DFT results

crystal & symmetry & functional & DOS within ~0.4 eV of E$_F$ [states/eV per atom] \\
\hline
CaSc$_4$Se$_5$ & C2/m & DFT (PBEsol) & 0.486 \\